Calculations on tungsten carbide (WC) in P-6m2 (WC-type crystal, [0001] shear loading on (10-10), cell otherwise free to relax) with r2SCAN meta-GGA yield a length of the most stretched W–C bond at 0% shear strain of 2.199 Å, a length of the most stretched W–C bond at 1.4% shear strain of 2.215 Å, a length of the most stretched W–C bond at 3.5% shear strain of 2.240 Å, a length of the most stretched W–C bond at 7% shear strain of 2.290 Å, a length of the most stretched W–C bond at 10.5% shear strain of 2.355 Å and a length of the most stretched W–C bond at 12.2% shear strain of 2.399 Å.